First-principles data

- Nb₇O₉Sr (P4/mmm): optB88-vdW density of states within about 0.4 eV of the Fermi energy 0.301 states/eV per atom
- Fe₃Ga₂Re₃ (Pmmm): r²SCAN net magnetization 1.01 μB/atom